MACE-MPA-0 (machine-learned potential) gives Pd2AsTe (P-6m2, no. 187) an average volume per atom of 20.1 Å³/atom.
r2SCAN predicts that HfNb3Co8Al4 intermetallic (Pm-3m, no. 221) has a net spin moment of 0.44 μB per atom.
OFR2 predicts that MnCo3Al2Ga2 intermetallic (P4/mmm, no. 123) (P4/mmm configuration, 17% heteroatomic pairs) has a DOS within ~0.4 eV of E_F of 0.452 states/eV per atom, a near-E_F spin polarization of 0.50 % and a largest single-site spin moment (m_max) of 2.508 Bohr magnetons.
r2SCAN predicts that the hafnium iron nitride Hf2FeN (R3m, no. 160) has a computed band gap E_g of 0.00 eV.